DFT results

## Ba2LuAg5S6 (#12)
r²SCAN results
electric field gradient Vzz at Ba: 2.59 ×10²¹ V/m²
Ba quadrupolar asymmetry parameter ηQ: 0.67
unsigned quadrupole coupling constant (QCC) of Ba: 14.8 MHz
frequency of the uppermost Ba NQR line: 7.93 MHz
electric field gradient Vzz at Lu: 6.86 ×10²¹ V/m²
Lu quadrupolar asymmetry parameter ηQ: 0.30

## Ca2InSn (P21/m)
r²SCAN results
C46: 1.5 GPa

## Pd5AgGe2 (#71)
r²SCAN results
R(450 nm): 51 %
R(550 nm): 53 %
R(633 nm): 59 %
R(650 nm): 59 %

## Co2RhAl8 (Immm)
r²SCAN results
average Bader charge of Co: -3.77 e
average Bader charge of Rh: -3.65 e
average Bader charge of Al: 1.40 e

## chondrodite Mg5Si2O8F2
r²SCAN results
B/G: 1.61
longitudinal sound velocity vL: 8.45 km s⁻¹
vt: 4.93 km s⁻¹
vm: 5.47 km s⁻¹
Debye temperature: 744 K
κ_min: 2.1 W/(m·K)

## MgPdIn4 (#140)
r²SCAN results
g(EF): 0.40 per eV per atom

## K3Sr2RhO6 (#12)
r²SCAN results
NN Rh–O separation: 1.96 Å
NN Sr–O separation: 2.47 Å
NN K–O separation: 2.64 Å

## Ni4Rh (#139)
r²SCAN results
net spin moment: 0.79 μB per atom